Computed values

crystal, space group, functional, result
hexagonal Cu2Mg3Y, "P6_3/mmc, No. 194", DFT-r2SCAN, interband part of Im ε(ω) at a photon energy of 0.5 eV 80; interband part of Im ε(ω) at a photon energy of 0.75 eV 45; interband part of Im ε(ω) at a photon energy of 1 eV 53; interband part of Im ε(ω) at a photon energy of 1.25 eV 35; interband part of Im ε(ω) at a photon energy of 1.5 eV 19; interband part of Im ε(ω) at a photon energy of 2 eV 11
monoclinic In2SrBa2, "C2/m, No. 12", DFT-r2SCAN, spectral position of the reflectivity minimum 460 nm; reflectance at the dip 43 %
tetragonal Ir5TaSc4, "P4/mmm, No. 123", DFT-r2SCAN, plasma frequency 4.48 eV; root-mean-square Fermi velocity 5.10 ×10⁵ m/s; ρ0 × λ 13.2 ×10⁻¹⁶ Ω m²; lowest Drude plasma frequency 2.06 eV; largest principal plasma frequency 5.29 eV; product of resistivity and electron mean free path along the most favourable axis 9.58 ×10⁻¹⁶ Ω m²
monoclinic Au4Sb2Te3, "C2/m, No. 12", r2SCAN+rVV10, "n(Au 5d) per atom summed over filled states 9.6; gold 5d band centre (filled states only, Fermi level at zero) -4.71 eV; n(Sb 5s) per atom summed over filled states 1.8; antimony 5s band centre (filled states only, Fermi level at zero) -9.26 eV; n(Sb 5p) per atom summed over filled states 3.2; antimony 5p band centre (filled states only, Fermi level at zero) -3.65 eV"